Calculated properties

Calculations on ZnO (wurtzite), Be content 8.33% of cation sites ((0001) film with εxx = εyy = -2% in the film plane, one Zn₄₄Be₄O₄₈ SQS supercell, all dipoles reversed together via the layered hexagonal structure) with HSE06 on r2SCAN+rVV10 geometries (remark: not checked against measurements) yield a switching barrier Eb of 329.3 meV per formula unit. With r2SCAN+rVV10//rev-vdW-DF2, we obtain for NO on Ru(0001) precovered with C8H12 (1,5-cyclooctadiene) at 1.3 per nm² (1.59 nm² cell, cod: 1,5-cyclooctadiene) (remark: the same calculation in rev-vdW-DF2 missed its lab check on clean surfaces; the clean surface's cell may differ in width) a change in E_ads with respect to the pristine surface (positive = less strongly bound) of -0.13 eV. With rev-vdW-DF2, we obtain for Si₂H₆ adsorbed on the PF₃-precovered (2.6 nm⁻²), Ni/Si-terminated NiSi(111) surface (periodic surface cell of 1.16 square nanometres) a net charge of the adsorbed species by Bader analysis of 0.05 e, a ΔWF on adsorption of -0.22 eV and a top harmonic vibrational frequency of the adsorbed species of 2181 cm^-1. Calculations on an O atom (neighbours Ga at 1.82 Å (which has 4 O), Zn at 1.89 Å (3 O), Ga at 1.89 Å (4 O); 2.89 Å from the defect) at an O vacancy (charge +2; the missing O was bonded to 2 Ga and 2 Zn; nearest metals Ga at 1.9 Å, Zn at 2.2 Å, Zn at 2.3 Å, Ga at 3.3 Å and Zn at 3.6 Å) in amorphous Ga-Zn oxide (Ga:Zn = 1:1) with r2SCAN (remark: such values missed their lab check; a learned potential made the glass; includes a lasting rearrangement of the glass) yield a ¹⁷O NMR quadrupolar coupling parameter C_Q of 6.01 MHz and an EFG asymmetry parameter η of 0.75. Calculations on an Al interstitial defect in α-GeTe (space group R3m, #160) (chemical potentials referenced to the elemental phases) with HSE06 (remark: a lower state may be missing; not checked against measurements) yield an E_f(q = +3, EF = E_VBM) of 0.83 eV and an E_f(q = +1, EF = E_VBM) of 1.11 eV. Calculations on an O atom (bonded to 3 Ga; 3.59 Å from the defect) at an O vacancy holding one H (charge -1; as H on metal; the missing O was bonded to 1 In and 2 Ga; nearest metals In at 1.9 Å, Ga at 2.0 Å, Ga at 2.8 Å, Ga at 3.5 Å and Ga at 3.6 Å) in amorphous In-Ga oxide (In:Ga = 1:5) with r2SCAN (remark: not checked against measurements; a learned potential made the glass; it may ionize in a larger cell; metals trap two of the electrons, and in HSE06 such forms are almost never as stable as charge +1; without the cell's charged background, about 0.2 eV higher per unit of positive charge; with the core hole its sign may differ) yield an O 1s binding energy shift in the initial-state approximation, relative to the O mean in the pristine film of 0.21 eV and a defect-induced initial-state shift in the O 1s binding energy of the same atom of -0.10 eV. With DD-RSH-CAM, we obtain for interstitial Pt in ZrSiO4 (space group I41/amd) (remark: a lower state may be missing; spin-orbit coupling matters here, and is left out; less sure for a partly filled d or f shell; a charge may not be stable; this method missed its lab check) an ε(+/0) − Ev of 4.22 eV and an Ec − ε(+/0) of 3.78 eV. With HSE06 on r2SCAN geometries, we obtain for a Ga atom (bonded to 4 O at 1.85 to 1.87 Å) in amorphous 2:3:1 indium-gallium-zinc oxide (sample 4, generated by quenching, no defect introduced) (remark: such values missed their lab check; a learned potential made the glass; the sign means little, as η is near 1) a C_Q(⁷¹Ga) of 12.4 MHz.